Crystal	Space group	Case	Functional	Remark	Workfunction [eV]
Pt3Ni2Al	Cmmm	(010) surface, 11.6 Å film	DFT-r2SCAN	doubtful	5.1